Simulation summary

Compound & Space group & System & Theory & Remark & Result \\
\hline
CoZn$_{3}$N & No. 123 & ε = +2% along [001], all other strain components zero & LDA & - & N(E) within ~0.2 eV of E$_{F}$ 0.443 states/eV per atom; DOS spin polarization near E$_{F}$ -8.36 %; largest local spin magnetic moment μ$_{spin}$ 0.537 μB \\
WNi2 & Immm & +2% biaxial strain in the (001) plane & r2SCAN & - & longest Ni–X distance (X = first-shell neighbor) 2.685 Å; out-of-plane strain ε$_{⊥}$ for the (001) orientation -1.278 % \\
Al$_{2}$Na$_{2}$P$_{2}$S & No. 12 & - & PBEsol & - & K$_{0}$ 38 GPa \\
Cu3InAl2 & P4/mmm & - & PBEsol & - & mean atomic volume 14 Å^3/atom \\
ordered In$_{0.75}$Ga$_{0.25}$P$_{0.75}$As$_{0.25}$ & No. 38 & biaxial ε$_{∥}$ = +3%, (001) plane & HSE06 & - & calculated band gap 0.9 eV \\
AlGaS$_{2}$Se & No. 8 & biaxial ε$_{∥}$ = -0.5%, (100) plane & r2SCAN & - & elastic strain energy 0.345 meV/atom; average in-plane stress (tensile positive) -0.481 GPa \\
CuRuHfSc & No. 216 & - & HISS+SOC & - & N(E) within ~0.2 eV of E$_{F}$ 0.384 states/eV per atom; average Fermi velocity 6.246 10⁵ m/s \\
AgCs$_{2}$Cl$_{7}$ & No. 139 & - & PBEsol & - & mean atomic volume 30 Å^3/atom \\
Ba2CaSi6 & R-3 & - & LDA & - & mean atomic volume 23 Å^3/atom \\
cubic perovskite TlMgF$_{3}$ & - & external pressure of 4 GPa & r²SCAN+SOC & - & calculated smallest direct gap 4.415 eV \\
ZrKCsF$_{6}$ & No. 149 & biaxial ε$_{∥}$ = -4.5%, (10$\bar{1}$0) plane & PET-MAD-S 1.6 (machine-learned potential) & - & mean atomic volume 22 Å^3/atom \\
Rb$_{2}$SeBr$_{4}$ & No. 139 & ε$_{biax}$ = +2% in the (110) plane, all other strains zero & DD-RSH-CAM & - & calculated smallest direct gap 4.537 eV \\
Cs$_{4}$NaNBr$_{2}$ & No. 166 & - & MACE-MPA-0 (machine-learned potential) & - & C11 13.38 GPa; C12 12.70 GPa; C13 10.96 GPa; C33 14.31 GPa; C44 6.70 GPa \\
NaCsSe & No. 187 & - & AM05 & - & CBM effective mass 0.26 m0 \\
HfV$_{3}$CN$_{3}$ & No. 107 & keeping the Ti$_{3}$HfCN$_{3}$ lattice & r2SCAN & - & magnetic moment per atom 0.5 μB/atom \\
MoSbBi & No. 139 & external pressure of 2 GPa & vdW-DF-cx & doubtful & N(E) within ~0.2 eV of E$_{F}$ 0.580 states/eV per atom \\
PdBaGe$_{3}$ & No. 107 & external pressure of 1 GPa & HSE06 & without LO-TO splitting & highest optical phonon frequency at Γ 197 1/cm \\
Sc$_{3}$FeN & No. 221 & - & PBEsol & doubtful & magnetic moment per atom 0.1 μB/atom \\
RhPdBi$_{4}$ & No. 10 & - & MS-B86bl & - & calculated band gap 0.0 eV \\
ordered Sc$_{0.5}$Al$_{0.5}$N & No. 123 & biaxial ε$_{∥}$ = +3.6%, (001) plane & r2SCAN & - & lattice parameter a 3.159 Å; c 4.228 Å; ρ 3.933 g/cm3; nearest-neighbor distance averaged over all atoms 2.114 Å; smallest first-neighbour distance of aluminum 2.114 Å; longest Al–X distance (X = first-shell neighbor) 2.234 Å \\
SnAlSr & No. 187 & - & PBEsol & - & mean atomic volume 28 Å^3/atom \\
Mo$_{4}$SiCN$_{2}$ & No. 25 & - & PBEsol & without LO-TO splitting & highest optical phonon frequency at Γ 573 1/cm \\
BeGeSb$_{2}$ & No. 122 & - & LC-ωPBE+SOC & - & calculated band gap 4.2 eV \\
Os$_{2}$SrO$_{6}$ & No. 162 & - & HSE06 & - & mean atomic volume 14 Å^3/atom \\